Calculated properties

Crystal & Space group & System & Functional & Remark & Heat of formation [eV per atom] \\
\hline
TiNbS$_4$ & Cmmm & - & SevenNet-l3i5 (machine-learned potential) & - & -1.02 \\
In$_6$As$_4$SbP & Cm & - & GGA-PBE & - & -0.21 \\
1T-PtSSe & - & atomically thin sheet, 1 layer & GGA-PBEsol & doubtful: it includes the strain energy of another functional's geometry & -0.37 \\
RuCuAl$_4$ & I422 & - & PET-OMAD-S (machine-learned potential) & - & -0.33 \\
Cs$_4$HfZrBr$_{12}$ & R$\bar{3}$m & - & GGA-PBEsol & - & -1.83 \\
Ga$_5$P$_2$As$_2$Sb & R3m & - & MACE-MPA-0 (machine-learned potential) & - & -0.31 \\
AlCl3 & C2/m, monoclinic & 2D sheet, 1-layer slab & PBE+D4 & doubtful: it includes the strain energy of another functional's geometry & -1.65 \\
AlInGaAs$_3$ & P1 & - & PET-OMat-S+D3(BJ) (machine-learned potential) & - & -0.28 \\
NbMo$_2$S$_6$ & Cm & - & LDA & doubtful: it includes the strain energy of another functional's geometry & -1.14 \\
In$_3$GaSe$_4$ & Cm & atomically thin sheet, 1 layer & LDA & doubtful: it includes the strain energy of another functional's geometry & -0.44 \\
SnGeBi4Se8 & Cm & - & PET-OMAD-S+D3(BJ) (machine-learned potential) & - & -0.36 \\
Rb2N2O3Se2S & Pm & - & GGA-PBEsol & - & -0.48 \\
Sr$_4$Pd$_8$As$_4$BiSbP$_2$ & I4mm & - & GGA-PBEsol & doubtful: it includes the strain energy of another functional's geometry & -0.78 \\
Cs$_2$PdHgI$_5$Cl & Fmm2 & - & PW91 & - & -1.11 \\
BiSbTe$_3$ & P2/m & atomically thin sheet, 1 layer & PBE+D3(BJ) & - & -0.09 \\
ScInGe$_2$Sb$_2$Te$_8$ & R3m & - & r2SCAN+rVV10 & doubtful: it includes the strain energy of another functional's geometry & -0.36 \\
CoCuGeSi & Pmc2$_1$ & - & PET-OMat-S (machine-learned potential) & - & -0.12 \\
In$_6$P$_4$SbAs & Cm & - & PBE+D3 & doubtful: it includes the strain energy of another functional's geometry & -0.21 \\
TiTaRu2 & Pmma & - & GGA-PBE & - & -0.53 \\
AuCuSn$_8$ & C222 & - & SevenNet-l3i5 (machine-learned potential) & - & -0.03 \\
CsKRb$_2$I$_2$Br$_2$ & I$\bar{4}$m2 & - & PET-OMat-S+D3(BJ) (machine-learned potential) & - & -1.85 \\
MgZn$_3$O$_4$ & Pm & - & WC & - & -1.82 \\
Pd4GeSi & P-6 & - & PET-OMAD-S (machine-learned potential) & - & -0.69 \\
In5AlAs6 & Pmm2 & - & r²SCAN & - & -0.42 \\